Relaxed structures from a DFT study of interstitial O near the interface of SiO2 on the polar faces of GaN

They can include metastable forms and reference structures, such as a clean host or a free molecule. Learned potentials proposed many of the starting structures, and made any amorphous part.

A periodic cell (Ga158H12N150O147Si66), relaxed in HSE06:
533
Lattice="11.0371 11.4701 0 -11.9201 11.4701 0 0.483 -0.349 25.1699" pbc="T T T"
N -9.177 8.862 0.45
N 2.306 8.862 0.444
N -3.021 7.218 0.513
N -3.46 18.689 0.513
N -6.887 11.125 0.616
N 4.593 11.127 0.615
N -2.099 4.198 0.707
N 3.224 5.746 0.72
N 0.119 6.494 0.723
N -6.07 8.023 0.699
N 5.412 8.024 0.696
N -2.54 15.667 0.708
N 2.779 17.216 0.726
N -0.324 17.963 0.73
N -0.769 9.576 0.829
N -5.673 16.363 0.751
N 5.804 16.364 0.752
N -1.211 21.047 0.837
N -1.168 1.202 0.916
N 1.009 3.482 0.855
N -3.76 10.362 0.854
N 7.719 10.365 0.856
N -10.032 11.942 0.858
N 1.448 11.943 0.854
N -1.609 12.671 0.913
N -4.725 13.407 0.906
N 6.753 13.409 0.906
N 0.566 14.951 0.859
N -7.811 14.203 0.971
N 3.665 14.204 0.973
Ga -7.408 9.36 1.228
Ga 4.074 9.361 1.224
Ga -3.468 5.447 1.267
Ga 1.881 7.075 1.268
Ga -1.225 7.749 1.256
Ga -4.282 8.557 1.33
Ga 7.199 8.559 1.33
Ga -10.452 10.101 1.327
Ga 1.029 10.1 1.318
Ga -3.908 16.917 1.268
Ga 1.437 18.545 1.275
Ga -1.667 19.219 1.263
Ga -2.505 2.446 1.441
Ga 2.763 4.008 1.438
Ga -0.357 4.753 1.365
Ga 4.998 6.215 1.375
Ga -5.164 11.595 1.392
Ga 6.315 11.596 1.393
Ga -8.203 12.365 1.36
Ga 3.276 12.365 1.359
Ga -2.945 13.915 1.441
Ga 2.319 15.478 1.444
Ga -0.799 16.222 1.371
Ga 4.553 17.684 1.379
Ga 0.562 1.717 1.503
Ga -2.025 10.9 1.495
Ga 9.454 10.902 1.501
Ga 0.121 13.185 1.502
Ga -6.043 14.668 1.528
Ga 5.434 14.669 1.529
N 1.896 7.058 3.249
N -1.232 7.786 3.244
N -7.393 9.327 3.227
N 4.09 9.328 3.223
N -0.336 4.736 3.321
N -3.425 5.508 3.256
N 4.984 6.268 3.314
N -4.295 8.545 3.281
N 7.189 8.546 3.282
N -10.461 10.08 3.288
N 1.02 10.079 3.279
N -5.173 11.599 3.349
N -8.245 12.371 3.337
N 3.235 12.371 3.336
N -0.777 16.205 3.327
N -3.863 16.977 3.258
N 4.538 17.737 3.318
N 1.451 18.528 3.257
N -1.673 19.257 3.251
N 0.58 1.69 3.421
N -2.532 2.451 3.391
N 2.764 3.99 3.369
N -2.065 10.854 3.417
N 9.415 10.857 3.423
N 6.308 11.601 3.35
N 0.139 13.158 3.422
N -2.972 13.918 3.391
N -6.055 14.672 3.44
N 5.422 14.673 3.441
N 2.32 15.46 3.376
Ga 3.214 5.782 3.946
Ga 0.118 6.535 3.901
Ga -2.976 7.272 3.935
Ga -6.07 8.059 3.925
Ga 5.413 8.06 3.924
Ga -9.136 8.825 3.938
Ga 2.347 8.826 3.929
Ga -0.739 9.55 3.943
Ga -0.327 18.003 3.911
Ga -3.416 18.741 3.94
Ga -1.194 1.184 4.022
Ga 0.997 3.487 3.995
Ga -2.108 4.254 3.96
Ga -5.168 5.009 3.98
Ga -3.847 10.324 3.97
Ga 7.632 10.324 3.972
Ga -6.939 11.088 3.962
Ga 4.542 11.089 3.962
Ga -10.013 11.859 3.966
Ga 1.468 11.855 3.963
Ga -1.635 12.648 4.021
Ga -4.733 13.379 4.008
Ga 6.745 13.382 4.009
Ga -7.84 14.161 4.001
Ga 3.638 14.16 4.003
Ga 0.553 14.954 4
Ga -2.549 15.72 3.965
Ga -5.607 16.478 3.978
Ga 2.768 17.253 3.955
Ga -1.182 21.021 3.953
N 0.995 3.474 5.925
N -2.112 4.258 5.909
N -5.181 5.011 5.926
N 3.228 5.771 5.891
N 0.125 6.531 5.872
N -2.978 7.284 5.896
N -6.06 8.055 5.897
N 5.428 8.057 5.896
N -9.135 8.831 5.9
N 2.352 8.834 5.889
N -0.732 9.561 5.895
N -3.847 10.327 5.923
N 7.632 10.327 5.926
N -6.938 11.093 5.924
N 4.545 11.095 5.924
N -10.028 11.861 5.917
N 1.453 11.854 5.914
N -4.75 13.388 5.941
N 6.728 13.393 5.943
N -7.846 14.171 5.949
N 0.551 14.937 5.931
N -2.552 15.717 5.915
N -5.618 16.478 5.923
N 2.776 17.243 5.901
N -0.322 17.998 5.884
N -3.417 18.751 5.903
N -1.178 21.032 5.908
N -1.195 1.177 5.965
N -1.637 12.634 5.965
N 3.632 14.17 5.952
Ga -0.334 4.742 6.525
Ga 1.905 7.045 6.498
Ga -1.212 7.796 6.53
Ga -2.067 10.819 6.538
Ga 9.409 10.835 6.537
Ga -2.984 13.922 6.529
Ga 8.493 13.936 6.528
Ga -6.064 14.691 6.548
Ga -0.777 16.207 6.535
Ga 1.451 18.513 6.519
Ga -1.656 19.264 6.544
Ga 0.592 1.684 6.56
Ga 2.749 4.003 6.55
Ga -3.432 5.518 6.587
Ga 4.983 6.278 6.566
Ga -4.296 8.551 6.565
Ga 7.19 8.551 6.574
Ga -7.373 9.316 6.574
Ga 4.113 9.315 6.57
Ga 1.015 10.083 6.567
Ga -5.169 11.601 6.563
Ga 6.313 11.605 6.565
Ga -8.27 12.371 6.55
Ga 3.208 12.368 6.55
Ga 0.151 13.142 6.556
Ga 5.413 14.694 6.551
Ga 2.305 15.471 6.553
Ga -3.87 16.981 6.588
Ga 4.534 17.748 6.572
Ga 0.572 21.563 6.572
N 1.928 7.049 8.425
N 0.606 1.684 8.515
N 2.719 4.017 8.49
N -0.342 4.725 8.467
N -3.457 5.518 8.549
N 4.991 6.276 8.528
N -1.221 7.799 8.483
N -4.29 8.557 8.529
N 7.207 8.556 8.542
N -7.361 9.316 8.549
N 4.132 9.316 8.543
N -10.466 10.108 8.546
N 1.017 10.087 8.542
N -2.047 10.802 8.487
N 9.43 10.834 8.482
N -5.16 11.605 8.52
N 6.326 11.612 8.521
N -8.274 12.377 8.499
N 3.202 12.372 8.501
N 0.164 13.126 8.51
N -3.001 13.91 8.455
N 8.471 13.942 8.451
N -6.074 14.695 8.493
N 5.399 14.704 8.497
N 2.274 15.483 8.493
N -0.784 16.181 8.48
N -3.892 16.968 8.547
N 4.533 17.744 8.536
N 1.461 18.518 8.452
N -1.669 19.266 8.505
Ga 0.158 6.527 8.992
Ga -1.652 12.633 9.001
Ga 9.823 12.669 9.003
Ga -0.307 17.989 9.035
Ga -2.112 4.235 9.12
Ga 2.338 8.796 9.134
Ga -6.937 11.134 9.12
Ga 4.55 11.134 9.115
Ga -4.758 13.413 9.123
Ga 6.722 13.426 9.121
Ga -7.869 14.204 9.053
Ga 3.607 14.2 9.053
Ga -2.557 15.675 9.113
Ga 1.878 20.273 9.141
Ga 0.975 3.475 9.179
Ga 3.216 5.779 9.168
Ga -2.972 7.289 9.19
Ga -6.025 8.026 9.2
Ga 5.468 8.027 9.205
Ga -0.729 9.541 9.196
Ga -3.809 10.338 9.157
Ga 7.68 10.346 9.162
Ga -10.011 11.888 9.218
Ga 1.47 11.858 9.216
Ga 0.537 14.914 9.162
Ga -5.663 16.45 9.226
Ga 5.815 16.46 9.235
Ga 2.758 17.247 9.181
Ga -3.415 18.734 9.215
Ga -1.185 21.021 9.167
N -1.254 1.295 10.874
N 0.222 6.537 10.857
N -1.682 12.633 10.877
N -7.923 14.246 10.934
N 3.545 14.231 10.937
N -0.26 17.946 10.905
N -2.575 15.636 11.049
N -2.132 4.25 11.057
N 3.231 5.779 11.089
N 2.386 8.802 11.081
N -3.74 10.365 11.106
N 7.771 10.377 11.11
N -6.947 11.151 11.105
N 4.544 11.153 11.095
N -4.797 13.416 11.074
N 6.68 13.438 11.068
N 2.758 17.244 11.106
N 1.929 20.277 11.088
N 0.903 3.467 11.198
N -2.974 7.285 11.166
N -5.999 8.048 11.22
N 5.502 8.059 11.219
N -0.681 9.484 11.236
N 0.475 14.846 11.18
N -5.733 16.407 11.238
N 5.764 16.434 11.25
N -3.467 18.65 11.18
N -1.007 21.278 11.152
N 1.502 11.859 11.27
N -9.958 11.957 11.269
Ga -7.35 9.337 11.461
Ga 4.143 9.341 11.46
Ga -0.378 4.866 11.592
Ga -0.806 16.202 11.574
Ga 0.438 1.621 11.695
Ga -1.134 7.603 11.659
Ga -1.938 10.893 11.659
Ga 9.518 11.043 11.668
Ga -5.124 11.621 11.691
Ga 6.366 11.635 11.683
Ga -8.154 12.546 11.729
Ga 3.312 12.516 11.72
Ga 0.001 13.004 11.687
Ga -2.996 13.85 11.652
Ga 8.462 13.943 11.659
Ga -6.202 14.583 11.713
Ga 5.273 14.594 11.715
Ga 2.724 4.015 11.775
Ga -3.472 5.474 11.764
Ga 1.896 7.006 11.77
Ga 2.273 15.463 11.777
Ga -3.946 16.844 11.757
Ga 1.417 18.483 11.791
Ga 4.915 6.279 11.948
Ga -4.215 8.622 11.875
Ga 7.312 8.617 11.893
Ga 1.106 10.024 11.913
Ga -10.284 10.135 11.91
Ga -1.677 18.745 11.875
Ga 4.453 17.739 11.955
O -1.564 20.508 12.296
O -0.859 6.069 13.047
O -1.281 17.283 13.113
O -0.927 11.789 13.16
O 10.524 11.901 13.161
O -7.039 13.523 13.205
O 4.422 13.535 13.199
H 2.741 3.935 13.305
H 1.676 6.935 13.284
H 2.251 15.396 13.307
H 1.189 18.443 13.304
O -5.25 11.332 13.439
O 6.201 11.339 13.425
O -2.919 13.459 13.422
O 8.476 13.502 13.42
O -3.761 16.689 13.549
O -3.293 5.316 13.553
O -9.918 9.849 13.644
O -4.092 8.948 13.666
O 7.343 8.951 13.682
O 1.486 9.751 13.658
O 4.788 6.377 13.774
O 4.327 17.841 13.781
Si -1.877 5.598 14.237
Si -2.054 12.379 14.239
Si 9.37 12.446 14.236
Si -2.365 16.918 14.285
Si -4.388 10.37 14.388
Si 7.068 10.385 14.38
O -2.946 11.104 14.71
O 8.504 11.144 14.69
Si -6.965 13.882 14.814
Si 4.49 13.902 14.803
O 3.154 8.056 14.934
Si -9.068 9.506 14.949
Si 2.384 9.475 14.95
O -5.858 15.081 14.905
O 5.594 15.108 14.883
O 2.705 19.539 14.915
O -1.322 4.278 14.961
O -7.885 10.619 15
O 3.549 10.615 14.971
Si 3.933 6.653 15.115
O -1.879 15.628 15.079
Si 3.469 18.132 15.118
O -2.321 18.227 15.241
O 2.821 5.466 15.309
O -1.875 6.838 15.276
O -8.418 14.368 15.326
O 3.037 14.389 15.318
O 2.348 16.953 15.316
O -0.926 1.707 15.467
O -1.297 13.091 15.476
O 0.978 3.495 15.693
O -5.329 10.265 15.715
O 6.117 10.283 15.703
O 4.946 12.674 15.733
O 0.507 14.981 15.704
O -6.492 12.666 15.751
Si -0.593 3.224 15.937
Si 2.491 4.011 15.927
Si 2.025 15.494 15.93
O -4.122 5.837 16.032
Si -6.703 11.076 16.002
Si 4.734 11.083 15.975
Si -1.036 14.608 15.991
O -4.536 17.254 16.047
Si -5.142 15.735 16.204
Si 6.324 15.78 16.166
O 1.515 9.554 16.297
O 1.086 21.042 16.287
Si -2.973 6.935 16.445
Si -3.393 18.371 16.433
O 4.797 6.747 16.526
O -6.709 6.761 16.532
O -3.3 8.509 16.686
O 8.209 8.48 16.651
O 7.457 14.768 16.698
O -4.032 14.712 16.765
O -0.989 9.852 16.872
O -1.418 21.317 16.858
O -6.298 15.884 17.331
O 5.179 15.902 17.31
O -1.139 3.365 17.472
O 2.635 4.108 17.509
Si -2.463 9.634 17.514
Si 0.487 9.574 17.512
Si 9.026 9.617 17.485
O -7.193 10.791 17.513
O 4.243 10.798 17.488
O -1.57 14.72 17.53
O 2.175 15.58 17.512
Si 0.057 21.05 17.502
O 8.113 10.939 17.672
O -3.365 10.961 17.723
Si 5.276 5.914 17.855
O -2.375 6.442 17.863
Si 4.822 17.394 17.853
O -2.792 17.901 17.859
Si -2.667 3.196 18.041
Si -3.105 14.629 18.1
O 0.528 8.152 18.308
O 0.103 19.627 18.297
O -10.566 10.783 18.523
O 0.906 10.78 18.527
O -4.884 6.417 18.687
O 6.613 6.409 18.678
O 8.13 13.27 18.795
Si 2.757 4.852 18.916
O 4.068 5.811 18.917
O -3.362 13.265 18.903
Si 2.303 16.324 18.919
O 3.615 17.279 18.915
O -2.098 9.176 19.029
O 9.378 9.176 19.009
Si -7.029 11.268 19.049
Si 4.444 11.274 19.021
Si -3.906 11.757 19.044
Si 7.574 11.766 18.974
O -3.137 4.343 19.095
Si -3.352 5.952 19.061
O 5.988 11.719 19.143
O -3.549 15.816 19.119
Si -3.775 17.421 19.06
O 1.467 5.784 19.202
O -5.491 11.71 19.209
O 1.013 17.256 19.21
O -7.917 12.603 19.291
O 3.563 12.611 19.284
Si 0.994 7.279 19.594
Si 0.551 18.757 19.593
O 2.914 3.636 19.946
O 2.468 15.108 19.948
O -7.454 10.022 20.018
O 4.03 10.029 20.001
Si -10.721 11.315 20.051
Si 0.76 11.316 20.055
O 2.268 8.028 20.244
O 1.655 1.381 20.277
Si 9.437 10.094 20.349
O 8.161 11.075 20.322
O 1.214 12.853 20.275
Si -8.787 13.551 20.286
Si 2.693 13.553 20.283
O 1.827 19.492 20.251
Si -2.029 10.081 20.376
O -3.318 11.044 20.38
O -3.317 18.091 20.446
O -2.877 6.607 20.45
O -0.774 11.086 20.485
O 10.7 11.088 20.469
O -0.244 7.102 20.647
O -0.692 18.604 20.642
Si -8.613 9.353 20.946
Si 2.874 9.358 20.935
O -9.802 10.441 21.044
O 1.688 10.447 21.043
Si -1.704 7.34 21.294
Si -2.153 18.833 21.291
O -1.968 8.926 21.486
O -2.442 20.418 21.471
O -7.964 13.654 21.669
O 3.519 13.654 21.664
O -6.568 11.515 22.353
O 4.913 11.516 22.351
O -8.239 8.921 22.472
O 3.247 8.921 22.461
O -1.83 6.744 22.82
Si -7.091 12.951 22.812
Si 4.39 12.953 22.809
O -2.271 18.231 22.815
O -5.749 8.963 23.424
O 5.73 8.966 23.424
O 4.935 4.501 23.501
O 1.137 7.649 23.523
O 4.488 15.967 23.508
O 0.688 19.121 23.531
O -1.687 2.241 23.624
O -3.112 4.418 23.647
O -0.415 4.603 23.553
O 2.339 5.048 23.567
O -5.887 13.724 23.577
O -2.127 13.713 23.624
O 5.595 13.724 23.575
O -3.553 15.89 23.645
O -0.861 16.079 23.552
O 1.894 16.519 23.573
O 1.122 1.185 23.749
O -4.505 6.571 23.665
O 6.976 6.574 23.663
O 0.681 12.652 23.745
O 4.277 6.926 23.817
O -3.157 8.641 23.834
O 8.32 8.644 23.839
Si 2.306 8.7 23.783
Ga -5.876 10.703 23.792
O -1.572 10.658 23.843
Ga 5.606 10.706 23.791
O 9.911 10.657 23.846
O -4.133 11.225 23.826
O 7.35 11.228 23.825
O 3.833 18.393 23.821
Si 1.856 20.171 23.793
Ga 0.776 5.901 23.933
Si -2.951 7.055 23.943
O -9.818 10.203 23.883
O 1.669 10.203 23.877
Ga 0.331 17.372 23.939
Si -3.39 18.529 23.942
O -8.222 12.512 23.957
O 3.257 12.516 23.954
Ga -5.313 15.483 23.968
Ga 6.164 15.483 23.969
Ga -0.623 0.898 24.111
Si -1.683 3.778 24.054
Si 3.786 5.394 24.095
Si -5.742 7.564 24.1
Si 5.74 7.567 24.098
Ga -1.064 12.368 24.108
Si -2.124 15.249 24.054
Si 3.341 16.863 24.1
Si -3.035 10.171 24.257
Si 8.447 10.174 24.26
Si -9.603 11.751 24.27
Si 1.878 11.751 24.266
H 1.501 3.076 25.004
H -0.342 9.349 24.985
H 1.06 14.549 25.007
H -0.784 20.82 24.992
H -4.271 13.022 25.052
H 7.206 13.024 25.052
H -7.248 13.869 25.128
H 4.226 13.872 25.129
